Computed values

At the r2SCAN+rVV10 level, a surface Co atom (bonded to 7 Si, and to B of the adsorbate; 0.4 Å below the adsorbate-free surface's top heavy atom) beside reacted BF3 (split into BF2 (on Co) and F (on Si)) on bare CoSi2(111) slab whose topmost trilayer is Si–Co–Si (coverage 0.91 per nm²) (remark: other products may be lower) shows a minimum bond distance r_min(Co–Si) of 2.23 Å, a longest Co–Si bond of 2.47 Å and a surface–adsorbate Co–B bond length of 2.05 Å.